Crystal & Space group & Case & Theory & Result \\
\hline
Si & Fd$\bar{3}$m, #227 & ordered Ga-for-Si substitution (1 per 16 Si sites), F$\bar{4}$3m Si$_{15}$Ga cell, zero net charge, [111] tensile loading, transverse and shear stresses relaxed & RPBE & true tensile stress at 15% strain 16.8 GPa; true tensile stress at 17.5% strain 17.6 GPa; true tensile stress at 18.6% strain 17.6 GPa; true tensile stress at 20% strain 17.6 GPa; true tensile stress at 22.5% strain 16.6 GPa \\
cubic C & Fd$\bar{3}$m, #227 & strained along the (100) plane normal, no lateral cell relaxation & r2SCAN meta-GGA & true tensile stress at 1.2% strain 13.1 GPa; true tensile stress at 3% strain 32.1 GPa; true tensile stress at 6% strain 61.7 GPa; true tensile stress at 9% strain 88.8 GPa; true tensile stress at 12% strain 113.5 GPa; true tensile stress at 15% strain 135.9 GPa \\
AlN & P63mc & ordered alloy with Sn on 1 of 8 Al sites, wurtzite structure, neutral Al7SnN8 cell of symmetry P3m1, in tension along [0001], other stresses relaxed & RPBE & true tensile stress at 1% strain 2.67 GPa; true tensile stress at 2.5% strain 6.76 GPa; true tensile stress at 5% strain 13.4 GPa; true tensile stress at 7.5% strain 19.3 GPa; true tensile stress at 8.8% strain 21.7 GPa; true tensile stress at 10% strain 23.7 GPa \\
cubic Mo & Im$\bar{3}$m, #229 & tensile axis [111], superimposed isotropic tension held at 2 GPa, remaining stresses relaxed, with the hydrostatically expanded crystal as the stress and strain reference & r2SCAN meta-GGA & true tensile stress at 15% strain 24.2 GPa; true tensile stress at 17.5% strain 27.0 GPa; true tensile stress at 20% strain 29.2 GPa \\